Simulation summary

Crystal & Space group & Case & Theory & Formation energy [eV/atom] & experiment \\
\hline
magnesium germanium diarsenide (MgGeAs2) & P3m1 & - & r2SCAN+rVV10 & -0.14 & - \\
Zn2ZrGeN4 & Pc & - & r2SCAN & -0.70 & - \\
sodium metaniobate (NaNbO3) & I4_1 & - & r2SCAN & -2.53 & NaNbO3 (rhombic, Pbcm): formation enthalpy = -1325 kJ/mol (298 K) \\
TiMo2Te4 & C2/m & - & r2SCAN+rVV10 & -0.35 & - \\
CoPd11Tl4H4 & I4/mmm & no spin & r2SCAN & -0.18 & - \\
WSi2O7 & P2_1 & - & r2SCAN+rVV10 & -2.74 & - \\
Ti2InC2 & I4/mmm & - & r2SCAN & -0.48 & - \\
Cs5Ni2Fe3O10 & C2 & - & r2SCAN+U & -1.53 & - \\